First-principles data

single Ru adatom at a B step of stepped Ru(0001) (triangular microfacet, every third step-edge site being Ag) by PBEsol (remark: the adatom is metastable, as it's lower once it enters or rearranges the surface; functionals disagree on its spin; the added element's arrangement is assumed) -> d(Ru)_min at the bottom of the step 2.47 Å, AIM atomic charge at the step's foot -0.06 e, magnitude of the Hirshfeld spin moment at the step's foot 0.00 μB